DFT results

compound & space group & case & functional & remark & result & measured \\
\hline
(11$\bar{2}$0) CdMnS$_{2}$ surface & R3m & 8.2 Å thin film & HSE06 & not the ground state & calculated band-gap energy 2.22 eV & bulk Mn0.5Cd0.5S (alloy): optical gap = 2.24 eV (powder, direct-gap plot, (αhν)^2, diffuse reflectance Tauc plot) \\
(11$\bar{2}$0) Sn$_{2}$GeSeTe$_{2}$ surface & P3m1 & 6.5 Å thin film & PBEsol & - & electron affinity χ 4.25 eV & - \\
(11$\bar{2}$0) InBi surface & P6$_{3}$/mmc & 4.3 Å thin film & r2SCAN & doubtful: it includes the strain energy of another functional's geometry & specific surface energy 0.25 J/m^2 & - \\
KCoO2 & Cmme & neutral K interstitial, 32-atom cell, from the pure elements & LDA & - & formation energy E$_{f}$ 1.01 eV & - \\
(001) tetragonal γ-LiAlO$_{2}$ surface & - & 4.7 Å thin film & PBEsol & - & specific surface energy 1.69 J/m^2 & - \\
HfNbSe$_{4}$ & P2/m & 2D slab, 1 ML & r2SCAN & - & vacuum work function 5.08 eV & - \\
wurtzite GaN & P6$_{3}$mc & - & MACE-MPA-0 (machine-learned potential) & - & bulk modulus B 155 GPa & bulk modulus = 207 GPa (wurtzite, single crystal, X-ray diffraction) \\
body-centered cubic W & - & Nb on a lattice site (NbW), Nb doping level: 3.12% & PBE & doubtful: the k-mesh, or the interpolation on it, may be too coarse & D(E) averaged from about 0.4 eV below to about 0.4 eV above E$_{F}$ 0.455 states/eV per atom & - \\
In2Ga2PAs3 & R3m & neutral As vacancy (next to 4 Ga), 32-atom cell, from the pure elements & PBEsol+D3(BJ) & doubtful: it includes the strain energy of another functional's geometry & formation energy E$_{f}$ 3.15 eV & - \\
(100) Fe$_{2}$SeTe surface & Pmmn & 5.8 Å thin film & PBEsol & - & vacuum work function 4.65 eV & - \\
CoNiGeSi & P21 & (100) surface, 4.5 Å film & PBE & - & calculated band-gap energy 0.00 eV & - \\
WMoTe$_{4}$ & Pmma & 2D slab, 2L & LDA & - & electron affinity χ 4.02 eV & - \\